{"formula": "HfCl4 adsorbed on GaN(0001), with H on three in four of the top Ga atoms", "case": "intact molecule, surface coverage 0.95 nm^-2", "xc": "HSE06-D3//r2SCAN+rVV10", "remark": "not checked against measurements; the slab has an unscreened polarization field; a bond of the surface opens", "adsorption energy (negative if bound) [eV]": -2.46}
{"formula": "organosilicate glass (SiCOH) with one methyl group to three Si (modelled as Si30C10O55H30)", "case": "reaction Si-O + NH3 → Si-NH2 + H-O of one molecule with one Si-O bond, at one 1.63 Å bond picked for a low product, with the attacked Si bonded to 3 O and 1 C, and the leaving O to 2 Si at an angle of 151° to the bond", "xc": "r2SCAN on r2SCAN+rVV10 geometries", "remark": "the same calculation in r2SCAN+rVV10 missed its lab check on reaction energies; the glass is a bond-switching model", "ΔE_rxn (vs. free molecule + empty glass, negative = favourable) [eV]": -0.05}
{"formula": "disordered RuO2 layer on Ru(0001), with 3.8 OH per nm² (a model of ruthenium's native oxide)", "case": "tricarbonyl(trimethylenemethane)ruthenium adsorbed on a full inhibitor layer of (dimethylamino)trimethylsilane (bound by SiMe3(NMe2) + H* → SiC3H9* + C2H7N; 2.5 per nm²), 1.57 nm² cell", "xc": "r2SCAN+rVV10", "remark": "one patch of a glass that a learned potential made", "d(H_mol···C_inh), shortest [Å]": 2.58, "vertical position of the precursor's Ru atom relative to the topmost non-hydrogen atom of the unperturbed layer, positive above [Å]": 2.1, "Q_Bader(adsorbate) [e]": -0.02}
{"formula": "reaction RuCp(CO)2* → Ru(CO)2* + (Cp)* on Ru(10-15)", "xc": "optB88-vdW//rev-vdW-DF2", "remark": "the same calculation in rev-vdW-DF2 missed its lab check", "E_a from the adsorbed reactant [eV]": 0.28}
{"formula": "one Pb atom on suspended single-layer 1H-WS2 with a vacancy cluster of one W plus three nearest-neighbour S atoms, cut from the top face", "case": "landing site for approach from below", "xc": "r2SCAN+rVV10", "remark": "this method missed its lab check", "height above the mid-plane of the sheet [Å]": -2.81}
{"formula": "Nb2AlC MAX phase", "sg": "P63/mmc", "xc": "LAK", "remark": "not checked against measurements", "Fermi surface area (both spin channels included) [Å⁻²]": 22.7, "⟨v_F⟩ [×10⁵ m/s]": 6.32, "g(E_F), electronic density of states per atom at the Fermi level [states/(eV atom)]": 0.375}
{"formula": "amorphous In-Ga-Zn-O (In:Ga:Zn = 10:1:1)", "case": "O atom (bonded to 2 In and 1 Ga; 3.14 Å from the defect) at an O vacancy (charge +2; the missing O was bonded to 3 In; nearest metals In at 2.4 Å, In at 2.6 Å, In at 2.9 Å, In at 2.9 Å and Zn at 3.2 Å)", "xc": "r2SCAN meta-GGA", "remark": "such values missed their lab check; a learned potential made the glass; the sign means little, as η is near 1", "C_Q (e²qQ/h) of ¹⁷O [MHz]": 4.57, "quadrupole asymmetry parameter η": 0.95}
{"formula": "Ga1 In1 O4 Zn1", "sg": "P2/m", "case": "Li-Sn pair (Li_Zn–Sn_Ga), cation-ordered supercell, global-minimum configuration found per charge state", "xc": "HSE06 hybrid DFT", "remark": "the supercell may bias an open shell's anisotropy; not checked against measurements", "hydrostatic strain-induced shift in formation energy for charge state q = +1 at ΔV/V = -1.5%, with E_F at the valence band maximum [meV]": 134, "hydrostatic strain-induced shift in formation energy for charge state q = +1 at ΔV/V = +1.5%, with E_F at the valence band maximum [meV]": -138, "ΔE_form (-2% biaxial strain, (001) plane, q = +1, E_F at VBM) [meV]": 56, "ΔE_form (+2% biaxial strain, (001) plane, q = +1, E_F at VBM) [meV]": -27, "ΔE^f (q = +1, E_F = E_v, σ ∥ [100], ε = -1%) [meV]": 11, "ΔE^f (q = +1, E_F = E_v, σ ∥ [100], ε = +1%) [meV]": -12}
{"formula": "(Ga,Ta)-codoped HfO2 in the non-polar Pbcn phase, with Ga on 12.5% and Ta on 12.5% of cation sites", "case": "cell and ions relaxed to zero stress, single Hf24Ga4Ta4O64 SQS cell", "xc": "r2SCAN+rVV10", "remark": "not checked against measurements", "relative energy (polar Pca2_1 phase = 0) [meV per formula unit]": -0.6}
{"formula": "β-Si3N4", "case": "Rh on the Si site", "xc": "DD-RSH-CAM", "remark": "the carriers may be the host's own; a charge may not be stable", "lower limit of the stable charge states [e]": -5}
{"formula": "isolated Xe⁰–Lu⁰ atom pair", "case": "pair energy minus the sum of the isolated-atom energies, lowest state found", "xc": "scalar-relativistic ωB97M-V", "remark": "not checked against measurements", "interaction potential at an internuclear distance of 0.9 Å [eV]": 465.2, "interaction potential at an internuclear distance of 1 Å [eV]": 302.7, "interaction potential at an internuclear distance of 1.1 Å [eV]": 202.4, "interaction potential at an internuclear distance of 1.2 Å [eV]": 137.3, "interaction potential at an internuclear distance of 1.3 Å [eV]": 95.39, "interaction potential at an internuclear distance of 1.4 Å [eV]": 66.97}
{"formula": "the reaction SiCl3CH2CHCH2* → SiCl2CH2CHCH2* + Cl* on Si-terminated IrSi(011) (axes b < a < c)", "xc": "rev-vdW-DF2", "remark": "not checked against measurements", "reaction energy relative to isolated adsorbed species, without coadsorbate interactions [eV]": -1.56}